Simulation summary

bromine in I4/mmm by HSE06+D3(BJ) -> density of states within about 0.2 eV of the Fermi level 0.268 states/eV per atom, mean Fermi velocity 20.05 10⁵ m/s
CI₃F in Pnma, at 1.5 GPa by r2SCAN+rVV10 -> volume 28.2 Å³/atom
Ga₄In₃P₄As₃ in R3m, -4.5% biaxial strain in the (0001) plane, other dimensions held by r2SCAN meta-GGA -> computed smallest direct gap 0.759 eV
PtSnTiSe₆ in P3m1, +1% uniaxial strain along [1-100] by r2SCAN+rVV10 -> reflectance at 589 nm 44.69 %, refractive index at 589 nm 3.744, extinction coefficient at 589 nm 2.137, refractive index at 193 nm 2.279, extinction coefficient at 193 nm 2.049
CsGeN in P4/nmm by DFT (PBEsol) -> volume 31.1 Å³/atom
Fe₃Ge in Pm3̄m, +1% biaxial strain in the (001) plane by TM -> magnetic moment 1.62 μB/atom [experiment: unstrained Fe3Ge (cubic, Pm-3m): saturation moment per atom = 1.65 μB]
CoFeTaTi in F4̄3m by r2SCAN meta-GGA -> bulk modulus 185 GPa
SrCoPdO6 in P-31m, +1% uniaxial strain along [0001] by DFT (PBEsol) -> volume 12.9 Å³/atom
A15 IrTi₃ by r2SCAN meta-GGA -> lattice constant a 4.995 Å, density 8.947 g/cm³, mean distance to the nearest neighbour 2.571 Å, shortest distance from Ir to another atom 2.793 Å [experiment: a = 5 Å (A15)]
Ti₂YLiO₆ in R3, -0.5% uniaxial strain along [11-20] by DFT (PBEsol) (remark: doubtful) -> hole mass (harmonic mean over directions) 6.235 m_e
ordered HfS₀.₅Te₁.₅ in C2/m, +2% biaxial strain in the (100) plane by r2SCAN+D3(BJ) -> strain normal to the (100) plane -1.242 %
Mg₃Cd₃Se₂Te₄ in Cm by MACE-MPA-0 (machine-learned potential) (remark: without LO-TO splitting) -> highest zone-center phonon 265 cm-1
YSc2In2N5 in C2/c by r2SCAN meta-GGA (remark: doubtful) -> hole mass (harmonic mean over directions) 0.872 m_e
GaNiPdTi in F4̄3m by MACE-MPA-0 (machine-learned potential) -> formation energy -0.56 eV/atom
TaMoSSe3 in P-3m1, at 8 GPa by LDA (VWN) -> computed band gap 0.00 eV
Bi3AsTe6 in R3m by DFT-LDA (remark: doubtful: the gap is so narrow that the bands may be inverted) -> hole mass (harmonic mean over directions) 0.121 m_e
ZnPbMgSe₃ in P3m1 by TM (remark: doubtful: the cell isn't fully relaxed) -> electron effective mass 0.24 m_e
aluminum monosulfide in P3̄m1 by PET-OMAD-S+D3(BJ) (machine-learned potential) -> elastic constant C44 15.37 GPa, Poisson's ratio (Hill average) 0.242
CrAsS₂ in C2/m by SevenNet-l3i5 (machine-learned potential) (remark: doubtful: it relaxed to a cell whose proportions differ from the given one's by over 8%) -> formation energy -0.45 eV/atom
NbHfBa₂O₆ in Fm3̄m, +3% biaxial strain in the (111) plane by HSE06 hybrid DFT -> computed band gap 0.00 eV
CdPbF6 in R-3 by r2SCAN meta-GGA -> formation energy -2.11 eV/atom
rock-salt TlCl in Fm-3m, +2% biaxial strain in the (110) plane by PET-OMat-S (machine-learned potential) (remark: without LO-TO splitting) -> highest zone-center phonon 61 cm-1 [experiment: unstrained TlCl (Pm-3m): zone-centre TO phonon = 63 cm⁻¹ (infrared reflectivity oscillator fit)]
B2 NiMn in Pm-3m, -0.5% biaxial strain in the (001) plane by PBEsol+SOC -> magnetic moment 2.14 μB/atom
hexachlorobenzene (C₆Cl₆) by HSE06+D3(BJ) -> computed band gap 4.53 eV